Within PBEsol ΔSCF on r2SCAN+rVV10 geometries, a surface Mo atom (bonded to 10 Mo, and to F of the adsorbate; 0.1 Å above the adsorbate-free surface's top heavy atom; one of 3 alike) beside intact adsorbed SiF4 on bare Mo(110) surface (θ = 0.89 nm⁻²) (remark: its lab check passed, but had no case like this; at best metastable, as a reacted form is lower) is found to have a core-level Mo 3d5/2 binding energy (from the Fermi level, calibrated to one measured line) of 227.90 eV and a core-level Mo 3d5/2 binding-energy shift (relative to the substrate's own line) of 0.00 eV.